- Si–N scission of a water-solvated silicon nitride cluster (Si(NHSiH3)2(NH2)-NH2) by H3PO4 in combination with the H3O⁺ cation, associative route in 1 M pre-associated etchant with 3 extra explicit solvent waters: r2SCAN-D4/SMD//B3LYP-D4 (remark: this method missed its lab check) Gibbs energy of the reactant complex relative to the separated reactants (25 °C) -21.4 kJ/mol, Gibbs energy of the first transition state relative to the separated reactants (Si-O forms, 25 °C) -7.1 kJ/mol, Gibbs energy of the intermediate relative to the separated reactants (adduct, 25 °C) -83.7 kJ/mol, Gibbs energy of the second transition state relative to the separated reactants (Si-N breaks, 25 °C) -57.2 kJ/mol, Gibbs energy of the product complex relative to the separated reactants (25 °C) -114.5 kJ/mol
- Si–H bond cleavage by water, assisted by aqueous NH3, in Si(SiH3)2F-H (a cluster model of Si), plus 3 explicit H2O, etchant conc. 1 M, proceeding associatively: DLPNO-CCSD(T)/CBS//B3LYP-D4 plus ωB97M-V/SMD solvation (remark: this method missed its lab check) Gibbs energy of the reactant complex relative to the separated reactants (25 °C) 30.1 kJ/mol, Gibbs energy of the first transition state relative to the separated reactants (Si-O forms and H transfer, 25 °C) 40.8 kJ/mol, Gibbs energy of the intermediate relative to the separated reactants (adduct, 25 °C) 31.4 kJ/mol, Gibbs energy of the second transition state relative to the separated reactants (Si-H breaks and H transfer, 25 °C) 67.7 kJ/mol, Gibbs energy of the product complex relative to the separated reactants (25 °C) -59.7 kJ/mol
- the aqueous oxidation of the Si-H bond of Si(OH)3-H by H2O2 with F⁻, 3 further explicit waters, etchant at 1 mol/L, its parts already together, multistep oxidation: PBE0-D3(BJ)/SMD//B3LYP-D4 (remark: this method missed its lab check) Gibbs energy of the reactant complex relative to the separated reactants (25 °C) -3.4 kJ/mol, Gibbs energy of the first transition state relative to the separated reactants (Si-O forms and 3 H transfers, 25 °C) 74.5 kJ/mol, Gibbs energy of the intermediate relative to the separated reactants (adduct, 25 °C) 52.4 kJ/mol, Gibbs energy of the second transition state relative to the separated reactants (H-O forms, Si-H breaks, O-O breaks and H transfer, 25 °C) 82.0 kJ/mol, Gibbs energy of the product complex relative to the separated reactants (25 °C) -442.8 kJ/mol
- the aqueous cleavage of the Si-Si bond of Si(OH)3-SiH(SiH3)2 (a cluster model of silicon) by water, 3 further explicit waters, in pure water, associative path: ωB97M-V/SMD//B3LYP-D4 (remark: this method missed its lab check) Gibbs energy of the reactant complex relative to the separated reactants (25 °C) 9.6 kJ/mol, Gibbs energy of the first intermediate relative to the separated reactants (adduct, 25 °C) 51.3 kJ/mol, Gibbs energy of the second transition state relative to the separated reactants (Si-Si breaks and H transfer, 25 °C) 85.6 kJ/mol, Gibbs energy of the second intermediate relative to the separated reactants (with the bond broken and a new group on the center, 25 °C) 48.3 kJ/mol, Gibbs energy of the product complex relative to the separated reactants (25 °C) -85.9 kJ/mol
- the aqueous oxidation of the Si-Si bond of SiH-Si at a corner of a ten-atom cage cut from silicon and capped with H, as on a (111) face (a cluster model of silicon) by H2O2 with HF, 3 further explicit waters, etchant at 1 mol/L, its parts already together, one-step oxidation: ωB97M-V/SMD//B3LYP-D4 (remark: this method missed its lab check) Gibbs energy of the reactant complex relative to the separated reactants (25 °C) 25.9 kJ/mol, Gibbs energy of the transition state relative to the separated reactants (2 Si-O bonds form, Si-Si breaks, O-O breaks and 4 H transfers, 25 °C) 133.1 kJ/mol, Gibbs energy of the product complex relative to the separated reactants (25 °C) -445.1 kJ/mol
- Ge-H bond breaking of Ge(SiH3)3-H, modeling SiGe, by water with the help of NH3 in aqueous medium, 3 extra explicit H2O, [etchant] = 1 M, direct route, no adduct: r2SCAN-D4/SMD//B3LYP-D4 (remark: this method missed its lab check) Gibbs energy of the reactant complex relative to the separated reactants (25 °C) 26.3 kJ/mol, Gibbs energy of the transition state relative to the separated reactants (Ge-O forms, Ge-H breaks and H transfer, 25 °C) 126.3 kJ/mol, Gibbs energy of the product complex relative to the separated reactants (25 °C) 29.8 kJ/mol
- aqueous cleavage of the Si-O bond of Si(OH)2-O in the ring Si(OH)2O(SiH2O)3 (a cluster model of SiO2) by HF2⁻ with NH4⁺, associative route in 1 M pre-associated etchant with 3 extra explicit solvent waters: ωB97M-V/C-PCM//B3LYP-D4 (remark: this method missed its lab check) Gibbs energy of the reactant complex relative to the separated reactants (25 °C) 19.3 kJ/mol, Gibbs energy of the first transition state relative to the separated reactants (Si-F forms and H transfer, 25 °C) 44.9 kJ/mol, Gibbs energy of the first intermediate relative to the separated reactants (adduct, 25 °C) 28.4 kJ/mol, Gibbs energy of the second intermediate relative to the separated reactants (adduct, 25 °C) 42.1 kJ/mol, Gibbs energy of the third transition state relative to the separated reactants (Si-O breaks, 25 °C) 43.8 kJ/mol, Gibbs energy of the product complex relative to the separated reactants (25 °C) 21.9 kJ/mol
- the aqueous cleavage of the In-As bond of In(OH)2(H2O)-AsH2 (a cluster model of InAs) by HF, 4 further explicit waters, etchant at 1 mol/L, a path on which the metal first binds the new group: r2SCAN-D4/SMD//B3LYP-D4 (remark: this method missed its lab check; includes the metal's uptake of water; the metal may hold too few waters) Gibbs energy of the reactant complex relative to the separated reactants (25 °C) -35.9 kJ/mol, Gibbs energy of the first intermediate relative to the separated reactants (with the bond whole and a new group other than water on the metal, 25 °C) -8.4 kJ/mol, Gibbs energy of the second transition state relative to the separated reactants (3 H transfers, 25 °C) 42.8 kJ/mol, Gibbs energy of the second intermediate relative to the separated reactants (with the bond whole and a new group other than water on the metal, 25 °C) 0.4 kJ/mol, Gibbs energy of the third transition state relative to the separated reactants (In-As breaks, 25 °C) 10.3 kJ/mol, Gibbs energy of the product complex relative to the separated reactants (25 °C) 1.4 kJ/mol
- reaction in water in which H2O2, acting with NH3, oxidizes the Ge–Si bond of GeH3-SiH3 (a molecular model of SiGe), multi-step oxidation pathway, 3 extra explicit waters, 1 mol L⁻¹ pre-associated etchant: ωB97M-V/C-PCM//B3LYP-D4 (remark: this method missed its lab check) Gibbs energy of the reactant complex relative to the separated reactants (25 °C) 37.8 kJ/mol, Gibbs energy of the first transition state relative to the separated reactants (Si-O forms, 25 °C) 63.9 kJ/mol, Gibbs energy of the intermediate relative to the separated reactants (with the bond whole, 25 °C) 58.8 kJ/mol, Gibbs energy of the second transition state relative to the separated reactants (Ge-O forms, Ge-Si breaks, O-O breaks and H transfer, 25 °C) 83.9 kJ/mol, Gibbs energy of the product complex relative to the separated reactants (25 °C) -391.6 kJ/mol
- Si–O bond-breaking reaction of HF with the hafnium silicate cluster SiF3-OHf(OH)3 in water, plus 3 explicit H2O, etchant conc. 1 M, proceeding associatively: LC-ωPBE-D3(BJ)/SMD//B3LYP-D4 (remark: this method missed its lab check; includes the metal's uptake of water; the metal may hold too few waters; forms with a further bridge, which can be much lower, were left out) Gibbs energy of the reactant complex relative to the separated reactants (25 °C) -52.9 kJ/mol, Gibbs energy of the first transition state relative to the separated reactants (Si-F forms, 25 °C) -40.1 kJ/mol, Gibbs energy of the first intermediate relative to the separated reactants (adduct, 25 °C) -66.0 kJ/mol, Gibbs energy of the second transition state relative to the separated reactants (2 H transfers, 25 °C) -26.4 kJ/mol, Gibbs energy of the second intermediate relative to the separated reactants (adduct, 25 °C) -42.5 kJ/mol, Gibbs energy of the third transition state relative to the separated reactants (Si-O forms, 25 °C) -27.3 kJ/mol
- reaction of H3O⁺(aq) with the Ta2O5 model cluster TaO(OH)2-OTaO(OH)2 that hydrolyzes the Ta–O bond, reactants plus 3 explicit H2O, etchant conc. 1 M, hydrolysis route: PBE0-D3(BJ)/SMD//B3LYP-D4 (remark: this method missed its lab check; includes the metal's uptake of water; the metal may hold too few waters; forms with a further bridge, which can be much lower, were left out) Gibbs energy of the reactant complex relative to the separated reactants (25 °C) -72.7 kJ/mol, Gibbs energy of the transition state relative to the separated reactants (Ta-O breaks, 25 °C) -10.0 kJ/mol, Gibbs energy of the product complex relative to the separated reactants (25 °C) -24.6 kJ/mol
- the aqueous oxidation of the Ge-Ge bond of GeH2(GeH3)-GeH3 (a cluster model of germanium) by HO2⁻, 4 further explicit waters, etchant at 1 mol/L, one-step oxidation: ωB97M-V/C-PCM//B3LYP-D4 (remark: this method missed its lab check) Gibbs energy of the reactant complex relative to the separated reactants (25 °C) 24.5 kJ/mol, Gibbs energy of the product complex relative to the separated reactants (25 °C) -321.1 kJ/mol
- aqueous cleavage of the Si-C bond of Si(OH)2-CH2 in the ring Si(OH)2CH2(SiH2CH2) (a cluster model of SiC or SiCO) by water, 3 additional explicit water molecules, pure water, direct pathway without an adduct: ωB97M-V/C-PCM//B3LYP-D4 (remark: this method missed its lab check) Gibbs energy of the reactant complex relative to the separated reactants (25 °C) 12.2 kJ/mol, Gibbs energy of the transition state relative to the separated reactants (Si-O forms, Si-C breaks and 4 H transfers, 25 °C) 128.0 kJ/mol, Gibbs energy of the product complex relative to the separated reactants (25 °C) -146.6 kJ/mol
- the aqueous cleavage of the Si-Si bond of Si(SiH3)(OH)2-SiH3 (a cluster model of silicon) by water, 4 further explicit waters, in pure water, direct path with no adduct: ωB97M-V/SMD//B3LYP-D4 (remark: this method missed its lab check) Gibbs energy of the reactant complex relative to the separated reactants (25 °C) 13.1 kJ/mol, Gibbs energy of the first transition state relative to the separated reactants (Si-O forms, Si-Si breaks and H transfer, 25 °C) 88.2 kJ/mol, Gibbs energy of the intermediate relative to the separated reactants (with the bond broken and a new group on the center, 25 °C) 70.6 kJ/mol, Gibbs energy of the product complex relative to the separated reactants (25 °C) -95.8 kJ/mol
- Si–N bond-breaking reaction between H3PO4 and Si(NH2)3-NH2 (silicon nitride in the cluster approximation) under aqueous conditions, plus 4 explicit H2O, etchant conc. 1 M, proceeding associatively: ωB97M-V/SMD//B3LYP-D4 (remark: this method missed its lab check) Gibbs energy of the reactant complex relative to the separated reactants (25 °C) -10.8 kJ/mol, Gibbs energy of the first transition state relative to the separated reactants (Si-O forms, 25 °C) 7.9 kJ/mol, Gibbs energy of the first intermediate relative to the separated reactants (adduct, 25 °C) -21.2 kJ/mol, Gibbs energy of the second transition state relative to the separated reactants (3 H transfers, 25 °C) -17.0 kJ/mol, Gibbs energy of the second intermediate relative to the separated reactants (adduct, 25 °C) -80.1 kJ/mol, Gibbs energy of the third intermediate relative to the separated reactants (adduct, 25 °C) -66.1 kJ/mol
- aqueous cleavage of the Si-C bond of Si(OH)F2-CH2SiH3 (a cluster model of SiC or SiCO) by HF with H3O⁺, associative route in 1 M pre-associated etchant with 3 extra explicit solvent waters: LC-ωPBE-D3(BJ)/SMD//B3LYP-D4 (remark: this method missed its lab check) Gibbs energy of the reactant complex relative to the separated reactants (25 °C) 22.3 kJ/mol, Gibbs energy of the first transition state relative to the separated reactants (Si-F forms and H transfer, 25 °C) 55.2 kJ/mol, Gibbs energy of the intermediate relative to the separated reactants (adduct, 25 °C) 35.3 kJ/mol, Gibbs energy of the second transition state relative to the separated reactants (Si-O forms, Si-C breaks and H transfer, 25 °C) 150.2 kJ/mol, Gibbs energy of the product complex relative to the separated reactants (25 °C) -47.4 kJ/mol